Simulation summary

Ca23GeSb8(BO3)8 (space group P3), (10-11) surface by r²SCAN → surface energy 0.93 J/m2
NdSmAl2O6(11-20) slab (space group R32, #155) by r²SCAN → surface energy 1.64 J/m2
Sn9Bi6OSe2(11-1) slab (space group Cm, #8) by r²SCAN (remark: perhaps lowered by a distortion) → surface energy 0.38 J/m2
Ta3VP4(103) slab (space group Pmm2, #25) by r²SCAN → surface energy 2.44 J/m2